Computed values

Formula; Case; Method; Remark; Apparent activation barrier, referenced to the gas-phase reactant [eV]
the reaction HCOOH* → HCO* + OH* on Ru(0001) precovered with 2.0 CH2CHCHCH2 per nm²; 1.02 nm² cell; optB88-vdW//rev-vdW-DF2; "the same calculation in rev-vdW-DF2 missed its lab check on clean surfaces' barriers; any barrier to entering the layer is left out"; -0.61